First-principles data

| formula | system | method | remark | thermodynamic threshold (T = 0 K) [eV] |
|---|---|---|---|---|
| dissociative (e,2e) reaction of gas-phase ClOF leading to neutral ClO and the F⁺ ion | - | r2SCAN-D4//ωB97X-D3(BJ) | not checked against measurements | 19.21 |
| loss of I⁻ from SbCl2I on gas-phase electron attachment to leave neutral SbCl2 | - | r2SCAN-D4//ωB97X-D3(BJ) | not checked against measurements | -0.84 |
| the gas-phase ion-pair formation e⁻ + FeCp(CO)2 → Fe(CO)2⁺ + Cp⁻ + e⁻ | - | r2SCAN-D4//ωB97X-D3(BJ) | not checked against measurements | 9.41 |
| dissociative (e,2e) reaction of gas-phase SnCl2I2 leading to neutral SnCl2I and the I⁺ ion | - | CCSD(T)//ωB97X-D3(BJ) | not checked against measurements | 12.61 |
| gas-phase dissociative ionization e⁻ + As(NMe2)2 → As(NMe2)⁺ + NMe2 + 2 e⁻ | - | ωB97M-V//ωB97X-D3(BJ) | not checked against measurements | 9.16 |
| gas-phase ion-pair formation e⁻ + NEtMe → CH3CH2NCH2⁺ + H⁻ + e⁻ | parent molecule: ethylmethylaminyl radical | PBE0-D3(BJ)//ωB97X-D3(BJ) | not checked against measurements | 9.66 |
| dissociative electron ionisation of isolated FeBr(CO)2 (products: FeBr(CO), CO⁺, 2 e⁻) | - | CCSD(T)//ωB97X-D3(BJ) | not checked against measurements; a ground state's spin is unsure | 14.72 |
| the gas-phase dissociative electron attachment e⁻ + MeNHNH2 → CH3NNH2 + H⁻ | parent molecule: methylhydrazine | ωB97M-V//ωB97X-D3(BJ) | not checked against measurements | 2.52 |
| the gas-phase ion-pair formation e⁻ + SH(OEt) → SH⁻ + OEt⁺ (rearranged) + e⁻ | - | B2GP-PLYP-D3(BJ)//ωB97X-D3(BJ) | not checked against measurements | 6.58 |
| the gas-phase dissociative ionization e⁻ + HfCp2 → HfCp + Cp⁺ + 2 e⁻ | - | PBE0-D3(BJ)//ωB97X-D3(BJ) | not checked against measurements; a ground state's spin is unsure | 12.89 |
| gas-phase dissociative ionization e⁻ + SeH(vinyl) → Se(vinyl)⁺ (rearranged) + H + 2 e⁻ | - | PBE0-D3(BJ)//ωB97X-D3(BJ) | not checked against measurements; a ground state's spin is unsure | 11.49 |
| dissociative (e,2e) reaction of gas-phase SnHI2 leading to neutral SnI2 and the H⁺ ion | - | PBE0-D3(BJ)//ωB97X-D3(BJ) | not checked against measurements | 14.83 |